First-principles data

1. SnTaS₄, free-standing 2D crystal, at the lattice parameters of TaSnSe₄: PET-MAD-S 1.6 (machine-learned potential) (remark: without LO-TO splitting) ω_max(Γ) 345 cm-1